Calculated properties

Formula & Space group & Functional & Remark & Result \\
\hline
rhombohedral MnGeTe$_3$ & R$\bar{3}$ & rVV10 & - & near-Fermi-level density of states (DOS, window half-width ≈ 0.2 eV) 0.459 states/eV per atom; near-E$_F$ spin polarization 53.34 %; G$_{Hill}$ 13.98 GPa; aggregate Young's modulus Y (VRH) 36.61 GPa; elastic modulus C$_{11}$ 77.82 GPa; elastic modulus C$_{12}$ 26.68 GPa \\
YbRh2Si2 & I4/mmm & r2SCAN meta-GGA & doubtful & near-Fermi-level density of states (DOS, window half-width ≈ 0.4 eV) 2.164 states/eV per atom \\